First-principles data

ordered Hf₀.₅Zr₀.₅O₂ [Pc, No. 7], vacancy–tantalum complex (V(O)–Ta(Hf)), polar orthorhombic phase, Hf and Zr in alternate (001) planes, charge -2, spin 1/2, on the O site with 1 Hf and 2 Zr at a mean 2.11 Å, about C1 symmetry, nucleus: Hf with 7 O at 2.05 to 2.27 Å, 3.45 Å from the atom with the most spin / DD-PBE0 on HSE06 geometries (remark: hardly checked against measurements for such a metal; the isotropic part lacks core polarization) / isotropic ¹⁷⁷Hf hyperfine coupling a 6.37 MHz / axial ¹⁷⁷Hf hyperfine coupling b (A∥ = a + 2b) 0.18 MHz
bilayer of HfSSe (S-Hf-Se from the bottom) midway between AbC AbC and AbC BcA stacking, registry given bottom first, anions in caps / rev-vdW-DF2 (remark: not checked against measurements; sensitive to the choice of valence shells) / energy relative to AbC AbC stacking 27.55 meV per unit cell / interlayer spacing between the facing atomic planes 3.154 Å